Computed values

[r2SCAN+rVV10] clean Rh(111), surface Rh atom (bonded to 9 Rh, and to Cl of the adsorbate; 0.1 Å above the adsorbate-free surface's top heavy atom) beside intact adsorbed HfCl4, surface coverage 1.01 nm⁻²: minimum Rh–Rh bond length = 2.67 Å, longest Rh–Rh bond = 2.73 Å, interatomic distance of the Rh-Cl bond (substrate to adsorbate) = 2.41 Å